In the lab, SiO2 (quartz, P3121) shows a band gap of 9.0 eV (approximate). HSE gives α-cristobalite SiO2 (#92) a calculated largest Eg near the Fermi energy of 7.463 eV and a calculated electronic gap between occupied and empty levels of 7.463 eV.

HSE predicts that the point defect Ni_Cu in CuBaSi2P3 (#11) (1 of 6 replaced) has a calculated largest Eg near the Fermi energy of 0.926 eV and a calculated electronic gap between occupied and empty levels of 0.000 eV.

DSH predicts that the point defect Ta_Y in YAP (AlYO3) (1 of 8 replaced) has a calculated largest Eg near the Fermi energy of 4.248 eV, a calculated electronic gap between occupied and empty levels of 3.819 eV, a net spin magnetic moment per cell of 2 Bohr magnetons and a largest on-site spin moment of 1.513 Bohr magnetons.

GGA-PBEsol predicts that Sc2LuYO6 (#146) has a calculated largest Eg near the Fermi energy of 4.513 eV and a calculated electronic gap between occupied and empty levels of 4.513 eV.